Computed values

crystal & symmetry & case & theory & result & experimental value \\
\hline
rhombohedral Al$_5$As$_4$Ga$_3$N$_4$ & R3m & - & r2SCAN & density ρ 4.483 g/cc; mean NN distance 2.085 Å; lattice parameter along the a axis 3.552 Å; c-axis length 71.19 Å; average Al-site bond length (first coordination sphere) 2.125 Å & - \\
triclinic C$_{10}$H$_{14}$FeN$_4$O$_{12}$ & P$\bar{1}$ & at 8 GPa & r²SCAN+rVV10 & density ρ 2.469 g/cc; mean NN distance 1.140 Å; ΔV/V -16.71 % & - \\
ScAgO2 & P63/mmc & - & HSE06 & density ρ 5.510 g/cc; mean NN distance 2.086 Å; lattice parameter along the a axis 3.224 Å; c-axis length 12.37 Å; Sc-site bond length averaged over the 6 nearest neighbours 2.122 Å & - \\
orthorhombic As$_4$BeGe$_2$Hg & Ama2 & - & r2SCAN & density ρ 6.041 g/cc; mean NN distance 2.385 Å; lattice parameter along the a axis 8.021 Å; unit-cell parameter b 8.036 Å; c-axis length 11.16 Å & - \\
orthorhombic Ga$_2$GeTe & Pmn2$_1$ & - & r2SCAN & density ρ 5.283 g/cc; mean NN distance 2.503 Å; lattice parameter along the a axis 4.220 Å; unit-cell parameter b 8.500 Å; c-axis length 5.953 Å & - \\
trigonal intermetallic Rh$_4$NiFe$_5$ & P3m1 & - & r2SCAN & density ρ 9.698 g/cc; mean NN distance 2.577 Å; lattice parameter along the a axis 2.646 Å; c-axis length 21.17 Å; Fe-site bond length averaged over the 12 nearest neighbours 2.620 Å & - \\
orthorhombic intermetallic NbAu$_2$ & Immm & - & PBEsol & density ρ 16.04 g/cc; mean NN distance 2.804 Å; lattice parameter along the a axis 2.894 Å; unit-cell parameter b 4.124 Å; c-axis length 8.450 Å; Nb-site bond length averaged over the 12 nearest neighbours 2.874 Å & - \\
Ta4TiAl3 & Fmmm & - & r2SCAN & density ρ 10.47 g/cc; mean NN distance 2.861 Å; lattice parameter along the a axis 5.721 Å; unit-cell parameter b 8.199 Å; c-axis length 11.53 Å; Ta-site bond length averaged over the 12 nearest neighbours 2.880 Å & - \\
rhombohedral F$_3$O$_4$SbSn$_3$ & R3 & - & HSE06 & density ρ 4.813 g/cc; mean NN distance 2.010 Å; lattice parameter along the a axis 13.50 Å; c-axis length 3.927 Å; Sb-site bond length averaged over the 4 nearest neighbours 1.922 Å & - \\
rhombohedral B$_2$GeMnO$_6$ & R$\bar{3}$ & spins alternating (0001) planes & r2SCAN & density ρ 4.444 g/cc; mean NN distance 1.511 Å & - \\
trigonal ZrHf$_2$Se$_6$ (zirconium hafnium selenide) & P$\bar{3}$1m & - & r²SCAN+D3(BJ) & density ρ 6.739 g/cc; mean NN distance 2.666 Å; lattice parameter along the a axis 6.509 Å; c-axis length 6.192 Å; Hf-site bond length averaged over the 6 nearest neighbours 2.663 Å & - \\
monoclinic P$_4$SSc$_6$Se & C2 & - & r2SCAN & density ρ 3.693 g/cc; mean NN distance 2.620 Å; lattice parameter along the a axis 6.541 Å; unit-cell parameter b 11.29 Å; c-axis length 6.522 Å; lattice parameter β (conventional cell) 109.6 ° & - \\
B2 scandium arsenide & - & - & r2SCAN & density ρ 5.133 g/cc; mean NN distance 2.931 Å; lattice parameter along the a axis 3.385 Å; As-site bond length averaged over the 8 nearest neighbours 2.931 Å & - \\
monoclinic CdGeO$_4$Zn & P2/m & - & r2SCAN & density ρ 6.948 g/cc; mean NN distance 1.970 Å; lattice parameter along the a axis 5.265 Å; unit-cell parameter b 2.947 Å; c-axis length 9.689 Å; lattice parameter β (conventional cell) 91.58 ° & - \\
tetragonal Ag (elemental silver) & I4/mmm & - & r2SCAN & density ρ 10.27 g/cc; mean NN distance 2.834 Å; lattice parameter along the a axis 3.358 Å; c-axis length 3.093 Å; Ag-site bond length averaged over the 10 nearest neighbours 2.885 Å & Ag (phase not stated): density 10.5 g/cm³ (293 K, cubic) \\
Ag2BeTe4Ti & Ama2 & - & r2SCAN & density ρ 5.611 g/cc; mean NN distance 2.561 Å; lattice parameter along the a axis 8.485 Å; unit-cell parameter b 8.814 Å; c-axis length 12.39 Å; Ti-site bond length averaged over the 4 nearest neighbours 2.635 Å & - \\